Simulation summary

* hexagonal CdHOBr [P63mc, hexagonal]: r²SCAN+D3(BJ) cell volume per atom 16 Å³ per atom
* rhombohedral Ag3TiF7 [R3m, rhombohedral]: PET-MAD-S 1.6 (machine-learned potential) (remark: without LO-TO splitting) ω_max(Γ) 544 cm^-1
* monoclinic Cd3FeCu2O6 [C2/m, monoclinic]: PBEsol lowest zone-centre optic mode frequency (negative when imaginary) -154.8 cm^-1
* hexagonal NbIrZn [P-6m2, hexagonal]: PBEsol enthalpy of formation -0.4 eV/atom